| Crystal | Space group | System | lab value | Method | Computed bandgap [eV] |
|---|---|---|---|---|---|
| SrZn6 | P4/mmm | - | - | DFT-HSE06 | 0.00 |
| ScAgGa | P-6m2 | - | - | revTPSS | 0.00 |
| YSO | Cm | - | - | SCAN+rVV10 | 2.82 |
| Sr2Ta2O7 | C2/m | on the lattice of Sr2Bi2O7 | unstrained Sr2Ta2O7 (Cmcm): band gap 4.6 eV (powder) | GW (G0W0@HSE06) | 6.28 |
| SrMg2Ti2O7 | P1 | - | - | DD-RSH-CAM | 5.12 |
| ordered CdS0.2Se0.6Te0.2 | R3m | - | - | DFT-PBEsol | 0.00 |
| In2Al4N3As3 | P3m1 | [0001], [1-100] shear strain component = +1.5% | - | DFT-r2SCAN | 0.00 |
| orpiment (As2S3) | P21/c | -2.4% uniaxial strain along [001] | unstrained As2S3 (monoclinic, P21/c): band gap 2.5 eV | evGW0@r2SCAN | 2.87 |
| Sc4SbS2 | Cmcm | (001) in-plane biaxial strain of -4.5% | - | HISS | 0.00 |
| MoWCoNi2Si4 | P1 | - | - | DFT-HSE06 | 0.00 |
| Y2WMoSi2C | Cm | uniaxial [001] strain of +2% | - | SCAN | 0.00 |
| Li5AgSe4 | C2/m | - | - | DFT-PBEsol | 0.00 |
| Sc6UO12 | R-3 | - | - | DFT-r2SCAN | 2.30 |
| ordered In0.6Al0.4P0.2Sb0.8 | Cm | [010], [001] shear strain component = +1.5% | - | DFT-PBEsol | 0.17 |
| ordered Hg0.2Zn0.8S0.6Se0.4 | Imm2 | (100) in-plane biaxial strain of +2.4% | - | DFT-HSE06 | 1.76 |
| LiZrRhPb | F-43m | - | - | rVV10 | 1.12 |
| HfPt2Se5Te | P3m1 | -0.75% biaxial strain in the (0001) plane | - | HSE12s+SOC | 0.00 |
| MoNiAg2Al6 | Amm2 | at p = 3 GPa | - | DFT-r2SCAN | 0.00 |
| epsilon-cobalt | P4_132 | (001) in-plane biaxial strain of -2.4% | unstrained Co (phase not stated): band gap 0 eV (a metal, no gap) | DFT-HSE06 | 0.00 |
| In3AlAs4 | P1 | - | - | DFT-r2SCAN | 0.62 |
| VRh2 | I4/mmm | - | - | DFT-PBEsol | 0.00 |
| TlMnF3 (thallium manganese fluoride) | Pm-3m | uniaxial [001] strain of +2% | - | LDA+U | 3.01 |
| La5AgS8 | I-4 | +1.6% biaxial strain in the (100) plane, other dimensions held | - | vdW-DF-C09 | 1.51 |
| SrAlB2O6 | R-3 | - | - | DFT-PBEsol | 0.00 |